Calculated properties

* Ti3Sn (Cmcm), -3% biaxial strain in the (001) plane: r2SCAN+D3(BJ) theoretical bandgap energy 0.00 eV
* MgHgZn2TeSe3 (Cm), +1.5% biaxial strain in the (001) plane: hybrid DFT (HSE06) theoretical bandgap energy 1.74 eV